Computed values

C16H20S2 (No. 2) | rVV10 (remark: doubtful: the cell isn't fully relaxed) | V/N 9 Å^3/atom
ScInGaAlAs4 (Pm), at 0.5 GPa | DFT (r2SCAN) | unit cell dimension a 7.274 angstrom | b lattice parameter 4.126 angstrom | c lattice constant 7.278 angstrom | theoretical density 4.545 g/cm³ | avg. NN distance rNN 2.506 angstrom | shortest bond length from Ga to its first coordination sphere 2.464 angstrom
Co8Eu2Ga3Mn6 (No. 166) | PBE+U | largest local spin magnetic moment μ_spin 6.690 μ_B
NbFe2 (Fd-3m) | DFT (r2SCAN) | theoretical density 8.319 g/cm³ | avg. NN distance rNN 2.575 angstrom | unit cell dimension a 6.888 angstrom | average of the 6 shortest interatomic distances from the Fe site 2.435 angstrom